half-Heusler RuNbSb (F-43m); DFT-r2SCAN; max. phonon frequency: 297 cm^-1; zone-center wavenumber νLO of the highest longitudinal mode: 297 cm^-1; average phonon wavenumber: 182 cm^-1; TD derived from the average phonon frequency: 349 K; maximum phonon gap width Δω_max: 0 cm^-1; zero-point vibrational energy: 33.8 meV/atom
Sr2PbZrO6 (P21/c); DFT-r2SCAN; max. phonon frequency: 713 cm^-1; average phonon wavenumber: 284 cm^-1; TD derived from the average phonon frequency: 545 K; maximum phonon gap width Δω_max: 101 cm^-1; zero-point vibrational energy: 52.8 meV/atom; specific heat capacity at constant volume cV (T = 298 K): 0.365 kJ/(kg K)
MnTiO3 (Cmcm); r2SCAN+U; max. phonon frequency: 997 cm^-1; zone-center wavenumber νLO of the highest longitudinal mode: 996 cm^-1; average phonon wavenumber: 362 cm^-1; TD derived from the average phonon frequency: 694 K; maximum phonon gap width Δω_max: 196 cm^-1; zero-point vibrational energy: 67.3 meV/atom
Ca2MnN3 (C2/c); DFT-r2SCAN; max. phonon frequency: 961 cm^-1; zone-center wavenumber νLO of the highest longitudinal mode: 961 cm^-1; average phonon wavenumber: 352 cm^-1; TD derived from the average phonon frequency: 675 K; maximum phonon gap width Δω_max: 170 cm^-1; zero-point vibrational energy: 65.4 meV/atom
BaZnSnF6 (P3); DFT-r2SCAN; max. phonon frequency: 471 cm^-1; zone-center wavenumber νLO of the highest longitudinal mode: 471 cm^-1; average phonon wavenumber: 204 cm^-1; TD derived from the average phonon frequency: 391 K; maximum phonon gap width Δω_max: 0 cm^-1; zero-point vibrational energy: 37.9 meV/atom
ordered Hg₀.₂₅Zn₀.₇₅O (Pmn2₁); DFT-r2SCAN (remark: may be too low, without LO-TO splitting); max. phonon frequency: 551 cm^-1
VSiF₆ (R-3); r2SCAN+U; max. phonon frequency: 849 cm^-1; zone-center wavenumber νLO of the highest longitudinal mode: 849 cm^-1; average phonon wavenumber: 380 cm^-1; TD derived from the average phonon frequency: 730 K; maximum phonon gap width Δω_max: 114 cm^-1; zero-point vibrational energy: 70.8 meV/atom
Ca2LaInSe4 (P2/m); r2SCAN+rVV10 (remark: may be too low, without LO-TO splitting); max. phonon frequency: 243 cm^-1